First-principles data

Formula	System	Method	Cl-Zr distance at the transition state (a bond that the reaction forms) [Å]	Si-F distance at the transition state (a bond that the reaction forms) [Å]	Si-Cl distance at the transition state (a bond that the reaction breaks) [Å]	Lower bound on the transition state's imaginary frequency [cm-1]
β-ZrF$_4$(100) with one additional formula unit of ZrF$_4$	ligand transfer F* + SiCl4 → Cl* + SiFCl3, which hands Cl to the added Zr atom (originally bonded to 6 F; already with 2 Cl in place of as many F), surface unit cell of 1.54 nm²	r²SCAN+rVV10	2.81	1.77	2.22	32